* monoclinic sodium hexafluoroscandate (001), 4.1 Å thick film: HISS calculated lowest direct band-gap energy E$_{dir}$ 8.725 eV